Calculations on a Si–F defect pair (Si<sub>Hf</sub>–F<sub>O</sub>) in HfO<sub>2</sub> (space group #29) (charge 0, spin 1/2, on the O site with 3 Hf at a mean 2.10 Å, about C1 symmetry, nucleus: O with 1 Si at 1.70 Å and 2 Hf at 2.10 to 2.23 Å, 1.7 Å from the atom with the most spin) with r²SCAN on HSE06 geometries (remark: this charge is never the stable one; the electron may be partly the host's own) yield a quadrupole coupling eQVzz/h of ¹⁷O of -3.14 MHz and a net spin on the atom (in its Voronoi cell) of 0.038 electrons.
Calculations on an O vacancy near the interface of SiO2 on the polar faces of Al0.25Ga0.75N (5.9 Å into the amorphous SiO2 from interface 1, the metal face, (0001), of Al0.25Ga0.75N against SiO2, total charge 0, reaction: among the atoms of Si-Si + a free H atom, a step that forms Si-H) with RPBE (remark: one path at one site in one model; a more direct path may be much lower; a doubtful saddle; no saddle lies above both ends; not checked against measurements) yield a reverse barrier of 2.99 eV.
With r²SCAN on HSE06 geometries, we obtain for a vacancy–F defect pair (V<sub>O</sub>–F<sub>O</sub>) in zircon-type ZrSiO<sub>4</sub> (charge -2, spin 1/2, about Cs symmetry, nucleus: Si with 2 O at 1.73 Å and 1 Zr at 2.52 Å, 2.52 Å from the atom with the most spin) (remark: the isotropic part lacks core polarization) an isotropic ²⁹Si hyperfine coupling a of 84.1 MHz and an axial ²⁹Si hyperfine coupling b (A∥ = a + 2b) of -15.2 MHz.
Calculations on a Ga atom (bonded to 4 O at 1.85 to 1.93 Å; 2.3 Å from the defect's centre; 1.1 Å into the amorphous InGa3Zn2O8 from the interface) at an O vacancy with added 2 H (charge +4; 0.4 Å into the amorphous Al2O3 from the interface) in a stack of a-Al<sub>2</sub>O<sub>3</sub>-coated a-InGa<sub>3</sub>Zn<sub>2</sub>O<sub>8</sub> with PBEsol ΔSCF on HSE06 geometries (remark: atoms' shifts narrowly missed their lab check; one small model of the interface; includes a wider rearrangement of the stack; an unsure alignment; the passivant doesn't stay bonded at the defect) yield a core-level Ga 2p binding-energy shift (relative to the same atom without the defect) of 0.61 eV, an initial-state part of the Ga 2p shift (relative to the same atom without the defect) of 0.68 eV and a final-state (screening) part of the Ga 2p shift (relative to the same atom without the defect) of -0.07 eV.
With rev-vdW-DF2, we obtain for the band of the scissor of NH2 bonded to Ga (2 modes per cell) at the reacting site before the step N-H* + SiMe3(NMe2) → N-SiMe3* + HNMe2 on (10-10) surface of GaN with one NH<sub>2</sub> group bonded to each outermost gallium and one hydrogen atom to each outermost nitrogen (slab model with a cell area of 1.0 nm²) (remark: not checked against measurements) an infrared intensity (per cell, field normal to the surface) of 17 km/mol.
With r²SCAN+rVV10, we obtain for an unsupported (001) slab of rutile GeO<sub>2</sub> (space group P42/mnm) containing 10 cation layers (2×2 supercell, 8 H<sub>2</sub>O adsorbed on each surface per 78 Å² cell) (remark: the same calculation in HSE06 missed its lab check; sensitive to the arrangement of H; the k-mesh can miss a band edge) an ionisation energy (from the bulk band edge, mean of both faces) of 6.27 eV.
Calculations on Co incorporated on the La sublattice in A-type La<sub>2</sub>O<sub>3</sub> (charge -2, spin 1, about C1 symmetry, nucleus: La with 7 O at 2.36 to 2.80 Å, 4.02 Å from the atom with the most spin, mean of 2 alike) with PBEsol on HSE06 geometries yield a net spin on the atom (in its Voronoi cell) of 0.003 electrons.
Calculations on the surface reaction CH<sub>3</sub>CH(CH<sub>3</sub>)NCHCH<sub>3</sub>* → CH<sub>3</sub>CH(CH<sub>3</sub>)NCCH<sub>3</sub>* + H* over θ-CuAl<sub>2</sub>(101) (Al/Cu termination) with rev-vdW-DF2 (remark: not checked against measurements) yield a reaction energy (each species adsorbed separately) of 0.07 eV.
Calculations on the reaction H2O(g) → O(surface) + H2(g) on restructured C54 TiSi<sub>2</sub>(001) with 7.7 O nm⁻² adsorbed on the initially bare surface (in-plane supercell area: 1.57 nm2) with RPBE//r²SCAN+rVV10 (remark: not checked against measurements; a rebuilt layer, which a real surface needn't reach) yield a mean reaction energy (from zero up to this coverage) of -1.17 eV.
Calculations on the reaction As2(g) → As2* (adsorption of a growth species) on bare c(4×4)β-reconstructed AlAs(001) surface (1.28 nm² simulation cell) with rev-vdW-DF2//r²SCAN+rVV10 (remark: not checked against measurements; a bond of the slab itself opens; includes a rearrangement of the surface) yield an adsorption energy (negative if bound) of -1.00 eV.
Calculations on the band of the rock of CH3 bonded to N (mixed with the N-C stretch of CH2 bonded to C and N; the higher in wavenumber of 2 such; 2 modes per cell) at the reacting site after the step Ge-H* + Hf(NEtMe)4 → Ge-Hf(NEtMe)3* + HNEtMe on Ge(100)-(2×1):H with one H bonded to each Ge of every dimer (slab model with a cell area of 1.3 nm²) with PBEsol (remark: the product may have lower forms) yield a harmonic wavenumber (intensity-weighted mean) of 1227 cm-1.
Calculations on the reaction Ir(C2H4)2(acac)* → Ir(CH3C(O)CC(CH3)O)(C2H4)2* + H* on Ir(111) precovered with 11.2 Al per nm² (1.61 nm² cell, acac: acetylacetonate) with rev-vdW-DF2 (remark: this method missed its lab check on clean surfaces' barriers; the barrier may be too high, as the path starts above the reactants' lowest state; the surface itself rearranges; the search may have missed a lower arrangement of the layer) yield an energy of the transition state relative to the gas-phase reactant of -1.79 eV.
Calculations on an ordered monolayer of the sulfonic acid C18H38O3S (R-SO3H → RSO3* + H*, R = octadecyl, H* on a surface anion) on bare MgO(100) (3.79 molecules per nm², 1 per cell) with rev-vdW-DF2 yield a number of gauche bonds in the tails of 0 per cell, a mean number of bonds to the surface of 2 per molecule and a mean bond length from the molecule's O to the surface's Mg of 2.08 Å.
Calculations on diffusion of the pair of substitutional P and a vacancy on Ni sites along the Σ7 (321)[-111] symmetric tilt grain boundary in CsCl-type NiAl with RPBE (remark: not checked against measurements) yield a segregation energy from the same defect in bulk NiAl (negative if bound) of -1.32 eV.
Calculations on an O atom (neighbours Ga at 1.84 Å (which has 4 O), Ga at 2.08 Å (5 O), In at 2.11 Å (6 O)) in amorphous In-Ga-O with In:Ga = 1:2 (defect-free quenched configuration #7, spectral broadening 1 eV, measured ZnO peak used as the energy calibration standard) with r²SCAN with half a core hole (remark: not checked against measurements; a learned potential made the glass) yield a peak cross-section of the O K-edge absorption (1st of 3 peaks) of 1.35 Mb, a peak cross-section of the O K-edge absorption (2nd of 3 peaks) of 0.89 Mb and a peak cross-section of the O K-edge absorption (3rd of 3 peaks) of 0.72 Mb.
Calculations on HfO<sub>2</sub> (polar orthorhombic Pca2₁) doped with Sc on 12.5% of the cation sublattice and charge-balanced by vacancies on 3.12% of O sites (coherently strained (001) film, 0% biaxial, disorder represented by one Hf<sub>28</sub>Sc<sub>4</sub>O<sub>62</sub> quasirandom cell, single ferroelectric domain, 1-axis long, 3-axis parallel to the fluorite-referenced polarization) with r2SCAN (remark: not checked against measurements) yield an elastic constant C44 of 81 GPa, an elastic constant C55 of 72 GPa and an elastic constant C66 of 110 GPa.